Computed values

According to r2SCAN, Sr₃Ca₅Ni₂S₁₂ (R32) (-2.4% biaxial strain parallel to (112̄0)) has a hole effective mass mh* harmonically averaged over directions of 0.630 m₀, an E_strain of 8.602 meV atom⁻¹ and an average of the two in-plane principal stresses (tension taken as positive) of -2.588 GPa.
At the GLLB-SC level, β-beryllium oxide (-3% [100] uniaxial strain, lateral dimensions fixed) shows a hole effective mass mh* harmonically averaged over directions of 2.363 m₀.
According to PBEsol, TlPbBr₃ (I4/mcm) has a hole effective mass mh* harmonically averaged over directions of 0.227 m₀ and an energy per atom referenced to the Pnma structure of 63.84 meV atom⁻¹.
According to rSCAN, Pb₂NiF₆ (P3̄m1) (remark: doubtful) has a hole effective mass mh* harmonically averaged over directions of 6.043 m₀.
At the r2SCAN level, SrMg₃PbN₄ (Cm) ([001] axis strained uniaxially by -1.5%) shows a hole effective mass mh* harmonically averaged over directions of 2.165 m₀, an E_strain of 1.821 meV atom⁻¹ and a σ (uniaxial, tension positive) of -2.367 GPa.
At the PBEsol level, LiAgSr₂Te₂F₂ (P4̄m2) shows a hole effective mass mh* harmonically averaged over directions of 0.458 m₀, a polycrystalline shear modulus in the Voigt-Reuss-Hill approximation of 24.54 GPa, a Young's modulus (Voigt–Reuss–Hill average) of 63.03 GPa, an elastic constant C11 of 91.97 GPa and an elastic constant C12 of 26.62 GPa.
At the HLE16 level, cubic bismuth stannate (-1% biaxial strain parallel to (110)) (remark: doubtful) shows a hole effective mass mh* harmonically averaged over directions of 4.323 m₀.
At the PBEsol level, strontium titanate (P4mm) (remark: doubtful) shows a hole effective mass mh* harmonically averaged over directions of 1.171 m₀.
At the PBEsol level, monoclinic Cu₂SiS₃ (sheared by +3.6% between the [100] and [010] axes) shows a hole effective mass mh* harmonically averaged over directions of 0.553 m₀, an E_strain of 2.941 meV atom⁻¹ and a tangential stress of 1.531 GPa.
At the TPSS level, Pb₃SrTa₂O₉ (P3̄m1) (remark: doubtful) shows a hole effective mass mh* harmonically averaged over directions of 2.514 m₀.
According to PBEsol, BaCa₂GaO₄F (I4/mcm) (at the lattice parameters of BaSr₂GaO₄F) (remark: doubtful) has a hole effective mass mh* harmonically averaged over directions of 2.325 m₀.
At the GLLB-SC level, CSe2 (P42/mnm) (at 2 GPa) (remark: doubtful) shows a hole effective mass mh* harmonically averaged over directions of 0.669 m₀.